DFT results

Task: estimate the r2SCAN meta-GGA result for a (001) slab of beta-BaB₄O₇ (outermost layer BaB₂O₃ (out of BaB₄O₃), subsurface 2 B (out of BaB₄O₃), 4 O, 4 O, BaB₄O₃ and BaB₄O₃).
Answer: outward shift δz of outer Ba atoms with respect to mid-slab -0.23 Å and outward shift δz of outer B atoms with respect to mid-slab -0.36 Å

Q: What does r2SCAN meta-GGA give for a (120) slab of orthorhombic Ti₃Ba₄O₁₀ (Fmm2) (outermost layer half a layer of O, subsurface BaO, Ti, half a layer of O, BaO, 2 O, Ti, half a layer of O and BaO)?
A: The outward shift δz of outer O atoms with respect to mid-slab is -0.27 Å.

Task: estimate the r2SCAN meta-GGA result for a (100) slab of tetragonal Ca₄AsNSe (I4mm) (outermost layer Ca₄AsNSe, subsurface Ca₄AsNSe).
Answer: outward shift δz of outer N atoms with respect to mid-slab -0.01 Å, outward shift δz of outer As atoms with respect to mid-slab -0.23 Å and outward shift δz of outer Se atoms with respect to mid-slab -0.24 Å

Q: What does r2SCAN+rVV10 give for a (101̄3) slab of trigonal BiSiTe₃ (P3̄1m) (outermost layer Te, subsurface Te, half a layer of Si₂Te₂, Bi, Te and Te)?
A: The outward shift δz of outer Te atoms with respect to mid-slab is -0.07 Å.

Task: estimate the r2SCAN meta-GGA result for a (100) slab of tetragonal ZnAg₂Ca₃ (P4/mmm) (outermost layer half a layer of Ag₂Zn, subsurface 3 Ca).
Answer: outward shift δz of outer Ag atoms with respect to mid-slab -0.22 Å and outward shift δz of outer Zn atoms with respect to mid-slab -0.34 Å

Task: estimate the r2SCAN meta-GGA result for a (102) slab of tetragonal Sn₃Sr₄O₁₀ (I4/mmm) (outermost layer SnO₂, subsurface SrO, SrO, SnO₂ and SrO).
Answer: outward shift δz of outer Sn atoms with respect to mid-slab -0.08 Å

Q: What does r2SCAN+rVV10 give for a (001) slab of monoclinic ScSbS₃ (P2₁/m) (outermost layer 2 S, subsurface Sb)?
A: The outward shift δz of outer S atoms with respect to mid-slab is 0.01 Å.

Q: What does r2SCAN+rVV10 give for a (111) slab of NaCl-type AmSb (outermost layer half a layer of Sb, subsurface Am)?
A: The outward shift δz of outer Sb atoms with respect to mid-slab is -0.15 Å.

Task: estimate the r2SCAN meta-GGA result for a (100) slab of PX-phase TiPbO₃ (outermost layer Pb (out of PbO), subsurface O, O, O (out of PbO) and PbTi).
Answer: outward shift δz of outer Pb atoms with respect to mid-slab -0.18 Å

Q: What does r2SCAN+rVV10 give for a (201) slab of orthorhombic La₄Se₃S (Cmmm) (outermost layer La, subsurface La₂Se₃S)?
A: The outward shift δz of outer La atoms with respect to mid-slab is -0.24 Å.

Q: What does r2SCAN meta-GGA give for a (001) slab of monoclinic KCu₂S₂O₁₀H₂ (C2/m) (outermost layer half a layer of KO₂, subsurface S)?
A: The outward shift δz of outer K atoms with respect to mid-slab is -0.04 Å and the outward shift δz of outer O atoms with respect to mid-slab is -0.06 Å.

Task: estimate the r2SCAN+rVV10 result for the (10-12) surface of BaAgSb (P63/mmc) (ending in AgSb over 2 Ba).
Answer: outward shift δz of outer Ag atoms with respect to mid-slab -0.21 Å and outward shift δz of outer Sb atoms with respect to mid-slab -0.11 Å